First-principles data

Calculations on HfCl$_{4}$ on unpassivated AlN(10$\bar{1}$0) (coverage 1.08 × 10¹⁴ cm⁻², molecular state) with RPA+rSE@PBEsol//r²SCAN+rVV10 (remark: not checked against measurements) yield an adsorption energy (negative if bound) of -5.03 eV.
Calculations on CF$_{2}$ on a TiN(111) slab whose next N layer is fully exchanged for O (coverage 1.08 × 10¹⁴ cm⁻², molecular state) with r²SCAN+rVV10 (remark: not checked against measurements; an idealized termination) yield an adsorption energy (negative if bound) of -0.83 eV.
With rev-vdW-DF2, we obtain for adsorbed Al(CH$_{3}$)$_{3}$ on Al/Sc-terminated Al$_{3}$Sc(111) (remark: this method missed its lab check) an adsorption energy (negative if bound) of -1.07 eV and a formation energy (against Al(s), CH4(g) and H2(g)) of 0.94 eV.
Calculations on InCl3 adsorbed on Si0.5Ge0.5(100)-(2×1), with one H on each dimer atom (coverage 0.82 per nm², intact) with RPBE-D3//r²SCAN+rVV10 (remark: not checked against measurements; one random arrangement of the alloy; counts from the monomer, though the vapour can be largely dimers; at best metastable, as a reacted form is lower in r2SCAN+rVV10) yield an adsorption energy (negative if bound) of -0.68 eV.
With optB88-vdW//rev-vdW-DF2, we obtain for HCOOH adsorbed on Rh(211) precovered with 1.7 hfac per nm² (1.78 nm² cell, hfac: hexafluoroacetylacetonate) (remark: the same calculation in rev-vdW-DF2 missed its lab check on clean surfaces; the search may have missed a lower arrangement of the layer) an adsorption energy (negative if bound) of -1.23 eV.
Calculations on SiMeCl3 adsorbed on bare α-Al2O3(0001) (coverage 0.73 × 10¹⁴ cm⁻², molecular state) with r²SCAN+rVV10 (remark: not checked against measurements; at best metastable, as a reacted form is lower in r2SCAN+rVV10) yield an adsorption energy (negative if bound) of -0.92 eV.
Calculations on GaMe3 adsorbed on bare anatase TiO2(101) (coverage 0.86 × 10¹⁴ cm⁻², molecular state) with ωB97M-V//r²SCAN+rVV10 (remark: not checked against measurements) yield an adsorption energy (negative if bound) of -1.11 eV.
With RPBE-D3//r²SCAN+rVV10, we obtain for Sb(OEt)3 adsorbed on α-cristobalite SiO2(101) with 4.9 single silanols per nm² (coverage 0.61 × 10¹⁴ cm⁻², molecular state) (remark: the same calculation in r2SCAN+rVV10 missed its lab check) an adsorption energy (negative if bound) of -1.08 eV.
Calculations on CH2NH adsorbed on Ir(111) with RPBE//rev-vdW-DF2 (remark: the same calculation in rev-vdW-DF2 missed its lab check) yield an adsorption energy (negative if bound) of -1.00 eV and a formation energy (against CH4(g), NH3(g) and H2(g)) of 1.46 eV.
Calculations on hexafluorobutadiene adsorbed on hydroxylated monoclinic HfO2(-111), with 2.3 terminal OH and 2.3 bridging OH per nm² (coverage 0.76 × 10¹⁴ cm⁻², molecular state) with HSE06-D3//r²SCAN+rVV10 (remark: not checked against measurements; a bond of the surface opens) yield an adsorption energy (negative if bound) of -1.04 eV.
With r²SCAN+rVV10, we obtain for AlHMe2 adsorbed on bare W(110) (coverage 0.88 × 10¹⁴ cm⁻², molecular state) (remark: this method missed its lab check; counts from the monomer, though the vapour can be largely dimers; at best metastable, as a reacted form is lower in r2SCAN+rVV10) an adsorption energy (negative if bound) of -3.10 eV.
Calculations on β-Si$_{3}$N$_{4}$(0001) with 6.0 Si-H and 6.0 NH per nm² and adsorbed H$_{2}$O (coverage 0.67 × 10¹⁴ cm⁻², molecular state) with RPA@PBEsol//r²SCAN+rVV10 (remark: not checked against measurements) yield an adsorption energy (negative if bound) of -0.25 eV.
Calculations on adsorbed CH$_{3}$C(CH$_{2}$)CH$_{3}$ on Al/Ni-terminated NiAl(110) with rev-vdW-DF2 (remark: this method missed its lab check) yield an adsorption energy (negative if bound) of -0.49 eV and a formation energy (against CH4(g) and H2(g)) of 2.80 eV.
With RPA@PBEsol//r²SCAN+rVV10, we obtain for NH$_{2}$ on the bare (010) surface of orthorhombic NiSi (Pnma, b the shortest lattice parameter) (coverage 0.89 × 10¹⁴ cm⁻², molecular state) (remark: not checked against measurements; the thin slab distorts; the surface is metastable, as it has a lower form) an adsorption energy (negative if bound) of -3.38 eV.
Calculations on TaF$_{5}$ on the Si-terminated (10$\bar{1}$2) surface of TaSi$_{2}$ with optB88-vdW//rev-vdW-DF2 (remark: the same calculation in rev-vdW-DF2 missed its lab check) yield an adsorption energy (negative if bound) of -0.85 eV and a formation energy (against Ta(s), HF(g) and H2(g)) of -6.58 eV.
With vdW-DF2, we obtain for COS on unpassivated RuAl(110) (coverage 1.00 × 10¹⁴ cm⁻², molecular state) (remark: the same calculation in r2SCAN+rVV10 missed its lab check; at best metastable, as a reacted form is lower in r2SCAN+rVV10) an adsorption energy (negative if bound) of -0.79 eV.
Calculations on HF adsorbed on fluorinated β-Ga2O3(010), with 2.9 terminal F and 8.7 bridging F per nm² (coverage 0.73 per nm², intact) with RPBE-D3//r²SCAN+rVV10 (remark: not checked against measurements; the surface is metastable, as it has a lower form) yield an adsorption energy (negative if bound) of -0.88 eV.
Calculations on atomic H adsorbed on Si(111), with one CH3 on each top Si atom (coverage of 0.87 nm⁻²) with HSE06-D3//r²SCAN+rVV10 (remark: not checked against measurements; the gap nearly closes, so it's sensitive to the cell and method; at best metastable, as a reacted form is lower in r2SCAN+rVV10; a bond of the surface opens) yield an adsorption energy (negative if bound) of -0.33 eV and an adsorption energy (against half a free H2 molecule) of 1.93 eV.
Calculations on the SiH$_{2}$Br$_{2}$ adsorbate on Mo(110) with optB88-vdW//rev-vdW-DF2 (remark: the same calculation in rev-vdW-DF2 missed its lab check; some starts fell apart, so it may be short-lived) yield an adsorption energy (negative if bound) of -2.58 eV and a formation energy (against HBr(g), SiH4(g) and H2(g)) of -4.15 eV.
With rev-vdW-DF2//r²SCAN+rVV10, we obtain for MoO$_{2}$Cl$_{2}$ adsorbed on the hydroxylated bixbyite Y$_{2}$O$_{3}$ (111) surface (3.1 bridging OH nm⁻²) (coverage 0.52 × 10¹⁴ cm⁻², molecular state) (remark: not checked against measurements; at best metastable, as a reacted form is lower in r2SCAN+rVV10) an adsorption energy (negative if bound) of -2.61 eV.
Calculations on Si$_{2}$Cl$_{6}$ on the bare cobalt (0001) surface (coverage 1.19 × 10¹⁴ cm⁻², molecular state) with rev-vdW-DF2 (remark: the same calculation in r2SCAN+rVV10 missed its lab check; at best metastable, as a reacted form is lower in r2SCAN+rVV10) yield an adsorption energy (negative if bound) of -0.56 eV.
With r²SCAN+rVV10, we obtain for EtOH adsorbed on bare C54-TiSi2(001) (coverage 0.64 per nm², intact) (remark: not checked against measurements; the thin slab distorts; the surface is metastable, as it has a lower form) an adsorption energy (negative if bound) of -1.24 eV.
Calculations on iPrOH adsorbed on amorphous InGaZnO4 with 6.9 OH per nm² (coverage 0.86 × 10¹⁴ cm⁻², molecular state) with ωB97M-V//r²SCAN+rVV10 (remark: not checked against measurements; one small patch, and a learned potential made the glass; the surface is metastable, as it has a lower form) yield an adsorption energy (negative if bound) of -1.11 eV.
With r²SCAN+rVV10, we obtain for AlMeCl2 adsorbed on bare monoclinic ZrO2(-111) (coverage 0.75 × 10¹⁴ cm⁻², molecular state) (remark: not checked against measurements; counts from the monomer, though the vapour can be largely dimers) an adsorption energy (negative if bound) of -3.33 eV.
Calculations on NH3 adsorbed on bare rutile GeO2(110) (coverage 0.93 per nm², intact) with rev-vdW-DF2//r²SCAN+rVV10 (remark: depends on the slab's thickness) yield an adsorption energy (negative if bound) of -1.73 eV.
With r²SCAN+rVV10, we obtain for AlMe2Cl adsorbed on graphite(0001) (coverage 0.77 per nm², intact) (remark: not checked against measurements; counts from the monomer, though the vapour can be largely dimers) an adsorption energy (negative if bound) of -0.56 eV.
With RPBE//rev-vdW-DF2, we obtain for Si-terminated hexagonal MoSi$_{2}$(10$\bar{1}$1) with adsorbed SiHI$_{3}$ (remark: the same calculation in rev-vdW-DF2 missed its lab check) an adsorption energy (negative if bound) of 0.32 eV and a formation energy (against HI(g), SiH4(g) and H2(g)) of -1.49 eV.
With RPBE//rev-vdW-DF2, we obtain for H$_{2}$O adsorbed on the Si-terminated HfSi(210) surface (b < c < a) (remark: the same calculation in rev-vdW-DF2 missed its lab check) an adsorption energy (negative if bound) of -0.60 eV.
Calculations on cyclo[CH2CH2CH2CH2CH2CH2CHCH] adsorbed on Al-terminated θ-CuAl2(001) with rev-vdW-DF2 (remark: this method missed its lab check) yield an adsorption energy (negative if bound) of -1.20 eV and a formation energy (against CH4(g) and H2(g)) of 5.66 eV.
With vdW-DF2, we obtain for butane adsorbed on bare Cu(111) (coverage 1.14 × 10¹⁴ cm⁻², molecular state) (remark: the same calculation in r2SCAN+rVV10 missed its lab check) an adsorption energy (negative if bound) of -0.36 eV.
Calculations on Ru(EtCp)2 adsorbed on Ge(100)-(2×1), with one H on each dimer atom (coverage 0.78 × 10¹⁴ cm⁻², molecular state) with RPBE-D3//r²SCAN+rVV10 (remark: not checked against measurements) yield an adsorption energy (negative if bound) of -0.62 eV.
Calculations on ZnCl$_{2}$ on hydroxylated w-ZnO(0001) with 5.6 bridge-bonded OH per nm² (coverage 0.92 × 10¹⁴ cm⁻², molecular state) with HSE06-D3//r²SCAN+rVV10 (remark: not checked against measurements; the slab has an unscreened polarization field; a bond of the surface opens) yield an adsorption energy (negative if bound) of -2.99 eV.